Simulation summary

Within DFT (PBEsol), cubic tantalum(IV) carbide is found to have a density of states within about 0.2 eV of the Fermi energy of 0.311 states/eV per atom and an average Fermi velocity of 9.659 10⁵ m/s.

corundum-type Mg₄Ta₂O₉ (biaxial ε∥ = +3%, (112̄0) plane) was studied in HSE06@PBE, where its computed lowest direct bandgap equals 6.163 eV.

Within DFT (PBE), rhombohedral Sb in R-3m (+0.75% biaxial strain in the (11-20) plane) is found to have a half-trace of the in-plane stress tensor (compression negative) of 0.460 GPa.

Within DFT (PBE), Zr₃SiC₄ in P4̄3m, #215 is found to have a ΔHf of -0.1 eV atom⁻¹.

Within PET-MAD-S 1.6 (machine-learned potential), KSrN in P4₂/mmc, #131 (remark: without LO-TO splitting) is found to have a top zone-centre optical mode of 503 cm^-1.

NbReS₄ in P6̄m2, #187 was studied in PBE+D3(BJ) (remark: without LO-TO splitting), where its top zone-centre optical mode equals 417 cm^-1.

Within DFT (PBE), SiC in P3m1 (remark: doubtful: it includes the strain energy of another functional's geometry) is found to have a ΔE (vs. P63mc phase) of 0.97 meV atom⁻¹.

PbNaO₂ in P4/mmm, #123 was studied in DFT (PBE), where its cell volume per atom equals 14 A^3/atom.

Within HSE06 hybrid DFT, PbSbAsO₆ in P312, #149 (biaxial ε∥ = -2.4%, (0001) plane) is found to have a computed lowest direct bandgap of 4.048 eV.

Within PBE+D3(BJ), W₂Mo₂S₅Se₃ in P3m1, #156 is found to have a cell volume per atom of 18 A^3/atom.

Within SevenNet-0 (machine-learned potential), HfTaV₄N₆ in P3m1, #156 (biaxial ε∥ = -2.4%, (101̄0) plane) is found to have an energy difference ΔE with respect to the unstrained lattice of -1.619 meV atom⁻¹ and a half-trace of the in-plane stress tensor (compression negative) of -4.247 GPa.

Within DFT (PBE), MnO in P42/mmc (on the lattice of CuO) is found to have a density of states within about 0.2 eV of the Fermi energy of 0.546 states/eV per atom, an average Fermi velocity of 2.841 10⁵ m/s, a spin polarisation of the electronic states near the Fermi level of 2.92 % and a largest atomic spin magnetic moment of 3.192 μ_B. In experiments on unstrained MnO (Fm-3m), the ordered moment is 4.58 μB (for Mn).

B33 CuZr (biaxial ε∥ = -1.5%, (100) plane) was studied in rev-vdW-DF2, where its density of states within about 0.2 eV of the Fermi energy equals 0.991 states/eV per atom, its average Fermi velocity equals 2.459 10⁵ m/s and its half-trace of the in-plane stress tensor (compression negative) equals -2.394 GPa.

Within DFT-LDA, MnFe₂Co₄Ni₅ in Pmmm, #47 (+3.6% uniaxial deformation along [001], cell otherwise fixed) is found to have a density of states within about 0.4 eV of the Fermi energy of 1.204 states/eV per atom, a spin polarisation of the electronic states near the Fermi level of -16.48 % and a largest atomic spin magnetic moment of 2.629 μ_B.

ordered AlSe₀.₆₂₅S₀.₃₇₅ in P3m1, #156 was studied in PBE+D3(BJ) (remark: doubtful), where its cell volume per atom equals 23 A^3/atom.

Within SevenNet-0 (machine-learned potential), Sc₂InAlGaN₅ in Cm, #8 (biaxial ε∥ = +1.5%, (001) plane) is found to have an energy difference ΔE with respect to the unstrained lattice of 5.109 meV atom⁻¹ and a half-trace of the in-plane stress tensor (compression negative) of 4.804 GPa.

alpha-disodium disulfide was studied in DFT (PBE), where its lattice constant a equals 7.671 Å, its c lattice constant equals 5.383 Å, its ρ equals 1.999 g/cc, its mean nearest-neighbor separation equals 2.523 Å and its minimum pair distance r_min around Na sites equals 2.860 Å. Measurements on NaS (P-62m) find a = 7.629, c = 5.394 Å (α, Na2O2 type, X-ray diffraction) and a density of 2.01 g/cm³ (α, Na2O2 type).

ZrSiC₂ in P3m1, #156 was studied in DFT (PBEsol), where its cell volume per atom equals 13 A^3/atom.

Within MACE-MPA-0 (machine-learned potential), Pb₂HfTaO₆ in P4/mmm, #123 is found to have a cell volume per atom of 14 A^3/atom.

Within r2SCAN meta-GGA, CrZrCN in R3m, #160 (fixed CrTiCN cell) is found to have a density of states within about 0.2 eV of the Fermi energy of 0.385 states/eV per atom, an average Fermi velocity of 4.068 10⁵ m/s, a spin polarisation of the electronic states near the Fermi level of 53.11 % and a largest atomic spin magnetic moment of 2.367 μ_B.

InGaO₃ in R3c, #161 was studied in DFT-LDA, where its ρ equals 7.186 g/cc, its mean nearest-neighbor separation equals 1.964 Å, its lattice constant a equals 5.221 Å, its c lattice constant equals 13.66 Å and its ⟨d⟩ from the In site to its 6 NNs equals 2.167 Å.

SnPtS₄ in P2/m, #10 (biaxial ε∥ = -2.25%, (001) plane) was studied in PBE+D3(BJ), where its cell volume per atom equals 19 A^3/atom.

Within DFT-LDA, YSc₂N₃ in C2/c, #15 (remark: doubtful: it includes the strain energy of another functional's geometry) is found to have a ΔHf of -2.3 eV atom⁻¹.

Within PET-OMat-S (machine-learned potential), GeSi₂ in Cm, #8 (biaxial ε∥ = +0.75%, (001) plane) is found to have a cell volume per atom of 22 A^3/atom.

In₂Ga₂AlAs₅ in Cm, #8 (uniaxial strain ∥ [001]: +0.5%) was studied in MACE-MPA-0 (machine-learned potential), where its energy difference ΔE with respect to the unstrained lattice equals 0.071 meV atom⁻¹ and its uniaxial stress (+ tensile, − compressive) equals 0.189 GPa.

ordered GaP₀.₄As₀.₆ in R3m, #160 (uniaxial strain ∥ [112̄0]: +2.25%) was studied in PBE+D3(BJ), where its electron band mass equals 0.06 m_e.

Si₃GeN₄SeO in P1, #1 was studied in DFT (PBEsol), where its lattice constant a equals 4.894 Å, its lattice constant b equals 5.532 Å, its c lattice constant equals 5.558 Å, its ρ equals 3.916 g/cc and its mean nearest-neighbor separation equals 1.770 Å.

Ta₂O₅ (ditantalum pentoxide) in Cmmm, #65 was studied in GW (G0W0@PBE), where its computed bandgap equals 3.4 eV. When Ta2O5 (phase not stated) is measured, the band gap is 4.0 eV (n-type).

Within r2SCAN meta-GGA, RuMo₂Si₆ in P3̄m1, #164 (external pressure of 1.5 GPa) is found to have a lattice constant a of 3.647 Å, a c lattice constant of 11.86 Å, a ρ of 5.611 g/cc, a mean nearest-neighbor separation of 2.452 Å, a minimum first-shell distance around Ru of 2.424 Å and a maximum distance from Ru to its first-shell neighbors of 2.435 Å.

Within DFT (PBEsol), CuAlSiO₄ in I2₁2₁2₁, #24 (external pressure of 3 GPa) is found to have a computed bandgap of 1.0 eV.

Within DFT (PBE), MoSiC₂ in P4̄m2, #115 (biaxial ε∥ = +3%, (001) plane) (remark: doubtful) is found to have an energy difference ΔE with respect to the unstrained lattice of 17.70 meV atom⁻¹.

Within DFT-LDA, TiSi (titanium monosilicide) in Cmmm, #65 is found to have a density of states within about 0.2 eV of the Fermi energy of 0.573 states/eV per atom and an average Fermi velocity of 4.633 10⁵ m/s.